GGA-PBEsol gives alpha-cesium chloride (biaxially strained by -0.75% in the (111) plane) a frequency of the lowest Γ-point optical mode (negative values denote imaginary frequencies) of 90.46 cm⁻¹ and a mean clamped-ion dielectric constant of 2.991. In experiments on unstrained CsCl (CsCl type, Pm-3m), the electronic permittivity is 2.6 (infrared reflectivity oscillator fit).
SevenNet-0 (machine-learned potential) gives Hf<sub>2</sub>MgO<sub>5</sub> (space group Cmcm) a frequency of the lowest Γ-point optical mode (negative values denote imaginary frequencies) of 62.33 cm⁻¹.
rVV10 predicts that alpha-PbO (space group P4/nmm) has a frequency of the lowest Γ-point optical mode (negative values denote imaginary frequencies) of 81.88 cm⁻¹.
r2SCAN+rVV10 gives 1T-titanium diselenide a frequency of the lowest Γ-point optical mode (negative values denote imaginary frequencies) of 143.4 cm⁻¹.
MACE-MPA-0 (machine-learned potential) predicts that CoIrNiSi<sub>6</sub> (space group P3m1) has a frequency of the lowest Γ-point optical mode (negative values denote imaginary frequencies) of 64.65 cm⁻¹.
MACE-MPA-0 (machine-learned potential) gives C<sub>2</sub>NbSi (space group R3m) a frequency of the lowest Γ-point optical mode (negative values denote imaginary frequencies) of 142.3 cm⁻¹.
GGA-PBE gives BiKO<sub>6</sub>Sn<sub>2</sub> (space group Fm-3m) a frequency of the lowest Γ-point optical mode (negative values denote imaginary frequencies) of -276.1 cm⁻¹.
SevenNet-0 (machine-learned potential) gives InO<sub>3</sub>Sc (space group Pm-3m) a frequency of the lowest Γ-point optical mode (negative values denote imaginary frequencies) of -229.8 cm⁻¹.
GGA-PBE predicts that GeO<sub>4</sub>Si (space group Cmmm) (ε<sub>biax</sub> = +1.6% in the (001) plane, all other strains zero) has a frequency of the lowest Γ-point optical mode (negative values denote imaginary frequencies) of 191.3 cm⁻¹.
PET-OMAD-S (machine-learned potential) predicts that AsBiCaZn<sub>2</sub> (space group P3m1) has a frequency of the lowest Γ-point optical mode (negative values denote imaginary frequencies) of 46.95 cm⁻¹.
GGA-PBEsol predicts that wurtzite CuCl (space group P63mc) (+3% biaxial strain in the (0001) plane, other dimensions held) has a frequency of the lowest Γ-point optical mode (negative values denote imaginary frequencies) of 34.22 cm⁻¹.
MACE-MPA-0 (machine-learned potential) gives CdMn<sub>4</sub>O<sub>8</sub>Zn (space group F222) (remark: doubtful) a frequency of the lowest Γ-point optical mode (negative values denote imaginary frequencies) of 106.3 cm⁻¹.
GGA-PBE gives CdSeTeZn (space group R3m) (ε<sub>biax</sub> = +1.6% in the (0001) plane, all other strains zero) a frequency of the lowest Γ-point optical mode (negative values denote imaginary frequencies) of 40.50 cm⁻¹.
MACE-MPA-0 (machine-learned potential) predicts that Li<sub>2</sub>Na<sub>2</sub>OS (space group R-3m) has a frequency of the lowest Γ-point optical mode (negative values denote imaginary frequencies) of -211.6 cm⁻¹.
r²SCAN gives 1T-palladium ditelluride a frequency of the lowest Γ-point optical mode (negative values denote imaginary frequencies) of 72.75 cm⁻¹.
GGA-PBE predicts that GaInPSb (space group P3m1) has a frequency of the lowest Γ-point optical mode (negative values denote imaginary frequencies) of 44.61 cm⁻¹.